{"compound": "Mg2TiSiO6", "space_group": "R3", "system": "uniaxially strained by -1.2% along [11-20]", "method": "rigid-ion Morse (force field)", "strain energy Es [meV atom⁻¹]": 1.200, "axial stress under uniaxial loading (tensile positive) [GPa]": -3.373}
{"compound": "beta-Ag2Te", "space_group": "P21/c", "system": "(001) biaxial strain, ε = +1.5%", "method": "PBE", "strain energy Es [meV atom⁻¹]": 2.184, "avg. in-plane stress (+ = tension) [GPa]": 0.997}
{"compound": "ZrSi2O6", "space_group": "C222", "system": "(001) biaxial strain, ε = +1.2%", "method": "SevenNet-0 (machine-learned potential)", "strain energy Es [meV atom⁻¹]": 1.548, "avg. in-plane stress (+ = tension) [GPa]": 1.198}
{"compound": "delafossite PdCoO2", "space_group": "R-3m", "system": "+1% biaxial strain in the (0001) plane", "method": "PET-OMAD-S (machine-learned potential)", "strain energy Es [meV atom⁻¹]": 2.483, "avg. in-plane stress (+ = tension) [GPa]": 3.870}
{"compound": "ordered Ta0.25Nb0.75O2", "space_group": "Cmmm", "system": "uniaxially strained by -1% along [001]", "method": "SevenNet-0 (machine-learned potential)", "strain energy Es [meV atom⁻¹]": 0.489, "axial stress under uniaxial loading (tensile positive) [GPa]": -1.291}
{"compound": "21R-SiC", "space_group": "R3m", "system": "-2% uniaxial strain along [1-100]", "method": "EDIP (force field)", "strain energy Es [meV atom⁻¹]": 5.093, "axial stress under uniaxial loading (tensile positive) [GPa]": -7.849}
{"compound": "InGa5N6", "space_group": "Cm", "system": "(001) biaxial strain, ε = -1%", "method": "PBEsol", "strain energy Es [meV atom⁻¹]": 2.877, "avg. in-plane stress (+ = tension) [GPa]": -3.423}
{"compound": "MgZn4O5", "space_group": "I-4", "system": "+2% biaxial strain in the (001) plane, other dimensions held", "method": "rigid-ion Morse (force field)", "strain energy Es [meV atom⁻¹]": 8.294, "avg. in-plane stress (+ = tension) [GPa]": 5.387}